Q: What does r2SCAN give for substitutional Sn on the Si site at the interstitial-type Frank partial dislocation in Si (Fd-3m, no. 227) (Burgers vector 1/3⟨111⟩, line along ⟨110⟩, fault plane (111), core structure: 5/7 ring, with every atom fourfold, one defect per 15.4 Å of line)?
A: The distance from Sn to its nearest atom (at the core, charge 0) is 2.57 Å, the Löwdin charge of Sn (at the core, charge 0) is 0.16 e, the distance of its best site from the core's centre (charge 0) is 3.6 Å and the excess Voronoi volume of its best site in the clean core (charge 0) is 10.2 %.